HISS predicts that SrCdOTe in P63mc has an elastic stiffness constant C13 of 30.49 GPa, an elastic stiffness constant C33 of 66.50 GPa, an elastic stiffness constant C44 of 21.54 GPa, an isotropic Poisson ratio (VRH) of 0.299, a longitudinal wave velocity of the polycrystalline aggregate of 3.742 km s⁻¹ and an aggregate shear-wave velocity VS of 2.004 km s⁻¹. r2SCAN+SOC gives SnGeSi in P-3m1, trigonal a computed electronic band gap of 0.00 eV.